crystal	case	theory	partial charge on Re from IAO population analysis [e]	IAO charge on the (2R,3R)-tartrate ligand [e]	net charge on the water ligand from IAO population analysis [e]	IAO charge q(O_oxo), mean per ligand [e]	IAO charge on the most positive H [e]
[ReO3(C4H5O6)(H2O)] in aqueous solution	distorted octahedral, singlet, ligand bound by 1 alcohol O and 1 carboxyl O, protonated at alcohol O and carboxyl O ×2; ligand, in any protonation state: L-tartrate	ωB97M-V/SMD//B3LYP-D4 with no outer waters	2.19	-0.31	0.09	-0.66	0.452